Calculated properties

Q: What does rev-vdW-DF2//r2SCAN+rVV10 give for H2 adsorbed on a full inhibitor layer of pyrrole (bound by pyrrole → C4H4N* + ½ H2; 4.7 per nm²) on bare W(110) (1.48 nm² cell) (remark: r2SCAN+rVV10 missed its lab check on layers' densities and losses)?
A: The E_ads of the molecule (negative = bound) is -0.13 eV.

Q: What does transition-state theory on rev-vdW-DF2//r2SCAN+rVV10 give for the reaction Ru(tmm)(CO)3 → C7H5O3Ru* + H* (by C-H scission; Ru(tmm)(CO)3 = tricarbonyl(trimethylenemethane)ruthenium) at a full inhibitor layer of butyl(dimethylamino)dimethylsilane (bound by SiMe2(nBu)(NMe2) → SiC8H20N* + ½ H2; 1.9 per nm²) on bare ruthenium(0001) (1.57 nm² cell, gas at 10 Pa) (remark: not checked against measurements; a higher saddle may lie on the way; from a constrained structure, not a true saddle; no path to this product was searched; the inhibitors move aside, over an unknown barrier; the rate leaves out the wait in a deeper state, so may be far too fast; the top may be a constrained point on the way into the layer; with estimated vibrations)?
A: The log10 of net reaction events per site per second at 150 °C, disregarding competing reactions is -4.1, the log10 of net reaction events per site per second at 250 °C, disregarding competing reactions is -3.6 and the log10 of net reaction events per site per second at 350 °C, disregarding competing reactions is -3.3.